We ran r²SCAN with HSE06 band edges on interstitial Cu in sulvanite-type Cu3VSe4 and found that its no. of unpaired electrons for defect charge +1 is 0.00, its no. of unpaired electrons for defect charge 0 is 1 and its no. of unpaired electrons for defect charge -1 is 2.
When a random substitutional alloy of Hf0.889Sn0.111Se2 in P-3m1 is calculated with DFT-HSE06, the theoretical band gap is 0.96 eV.
We ran r²SCAN+U on a (110) slab of spinel MgCr2O4 (half a layer of O termination above half a layer of Cr, half a layer of O and MgCrO2) and found that its energy of filled surface states above the top of the valence band is 0.51 eV, its bulk CBM minus lowest unoccupied surface-state energy is 1.05 eV and its isotropic part of the surface stress tensor (positive for tension) is -0.6 N/m.
When a (100) slab of rock-salt ZnO (ZnO termination above ZnO, from the bulk band edges) is calculated with DFT-r2SCAN, the E_vac − E_CBM is 3.74 eV. Experiment gives ZnO (wurtzite, P63mc) an electron affinity of 4.35 eV.
When substitutional O on the Se site in antifluorite Na2Se in Fm-3m is calculated with r²SCAN+rVV10 with HSE06 band edges, the emission bandwidth at 300 K for electron capture by a center of charge +1 is 0.50 eV.
We ran r²SCAN+rVV10 on a (120) slab of GeF2 in Pnma (F termination above Ge, from the bulk band edges) and found that its E_vac − E_CBM is 2.85 eV.
We ran DFT-HSE06 on N on O's site next to a vacancy of In in InGaZnO4 in P2/m (an ordered alloy) (remark: shallow levels aren't counted) and found that its minimum stable charge is -3 e.
When a (11-20) slab of Sr2Pt3In4 in P-62m (half a layer of In termination above 2 Sr) is calculated with DFT-r2SCAN, the E_vac − EF is 3.39 eV.
We ran r²SCAN with HSE06 band edges on a Ca antisite on the Sn site in Ca6SnO8 in Fm-3m (remark: further charges may be stable) and found that its no-phonon line energy for electron trapping by the defect in charge state -1 is 2.90 eV, its relaxation energy E_rel (electron capture, initial charge -1) is 0.88 eV, its mean energy of the phonons coupled to electron capture by a center of charge -1 is 51 meV, its lower bound on the Huang–Rhys factor S for electron capture in charge state -1 is 17.1, its classical electron capture barrier ΔEb (initial charge -1) is 1.17 eV and its PL band maximum ħω_max for radiative capture of a CBM electron in charge state -1 is 2.02 eV.
We ran r²SCAN+rVV10 with HSE06 band edges on Li on Zn's site in ZnBr2 in I41/acd (remark: further charges may be stable) and found that its no-phonon line energy for electron trapping by the defect in charge state 0 is 3.69 eV, its relaxation energy E_rel (electron capture, initial charge 0) is 1.15 eV, its mean energy of the phonons coupled to electron capture by a center of charge 0 is 21 meV, its lower bound on the Huang–Rhys factor S for electron capture in charge state 0 is 55.6, its classical electron capture barrier ΔEb (initial charge 0) is 1.41 eV and its PL band maximum ħω_max for radiative capture of a CBM electron in charge state 0 is 2.55 eV.
We ran r²SCAN+U on a (010) slab of K2Mn(SO4)2·2H2O in P-1 (H termination above O) and found that its isotropic part of the surface stress tensor (positive for tension) is 0.2 N/m.
When a (221) slab of Dy2Ni3B6 in Cmmm (2 B termination above B) is calculated with DFT-r2SCAN, the isotropic part of the surface stress tensor (positive for tension) is 2.0 N/m.
We ran DFT-r2SCAN on a (010) slab of Sc5SbS4 in Immm (Sc5SbS4 termination above Sc5SbS4) and found that its isotropic part of the surface stress tensor (positive for tension) is 1.8 N/m.
We ran r²SCAN+U on the (10-1) surface of Sr2FeUO6 in P21/c (ending in O over O) and found that its outward relaxation of surface O atoms relative to the slab center is -0.32 Å.
We ran DFT-HSE06 on substitutional Ge on the B site in H-LaBO3 and found that its (+/−) thermodynamic transition level above the valence band edge is 2.87 eV and its (+/−) thermodynamic transition level below the conduction band edge is 3.38 eV.
We ran CCSD(T) embedded in RPA+ on Pt migration by the interstitial mechanism in InP (zinc-blende, charge 0) (remark: The region's orbitals weren't clearly set apart from the rest in both structures, so the two regions may not be alike) and found that its 3D migration barrier is 0.87 eV.
When a (111) slab of B2 MnZn (half a layer of Zn termination above Mn) is calculated with DFT-r2SCAN, the E_vac − EF is 4.06 eV.
When S on O's site next to interstitial Cu in monoclinic HfO2 in P21/c is calculated with DFT-r2SCAN (remark: a level of S_O–Cu_i may be missing), the pair binding energy for (S_O-Cu_i)^4+ formed from S_O^2+ + Cu_i^2+ (energy cost of separating the pair) is -0.52 eV, the pair binding energy for (S_O-Cu_i)^2+ formed from S_O^0 + Cu_i^2+ (energy cost of separating the pair) is 0.53 eV, the pair binding energy for (S_O-Cu_i)^+ formed from S_O^0 + Cu_i^+ (energy cost of separating the pair) is 0.75 eV and the pair binding energy for (S_O-Cu_i)^- formed from S_O^0 + Cu_i^- (energy cost of separating the pair) is 0.88 eV.
When a pair made of substitutional Sn on the Ga site and substitutional O on the N site in GaN is calculated with DFT-HSE06 (remark: shallow levels aren't counted), the q_max (most positive stable charge) is 2 e and the minimum stable charge is 0 e.
When a (001) slab of La6Ir3Au2 in C2/m (half a layer of Au termination above 3 La) is calculated with DFT-r2SCAN, the isotropic part of the surface stress tensor (positive for tension) is 0.0 N/m.
We ran r²SCAN with HSE06 band edges on substitutional Al on the Si site in wurtzite-stannite Cu2HgSiS4 and found that its (0/−) thermodynamic transition level above the valence band edge is 0.07 eV and its (0/−) thermodynamic transition level below the conduction band edge is 1.57 eV.
We ran DFT-r2SCAN on the (2-1-16) surface of ScAl(BO3)2 in R-3 (ending in O over B, O, O, O, ScAl and O, from the bulk band edges) and found that its ionization potential (IP) is 7.52 eV.
We ran DFT-r2SCAN on a (111) slab of Mg3Ru2 in P4132 (3 Ru termination above Ru) and found that its E_vac − EF is 4.07 eV.
We ran DFT-HSE06 on a random alloy of Gd0.875Y0.125VO4 in I41/amd and found that its theoretical band gap is 4.51 eV.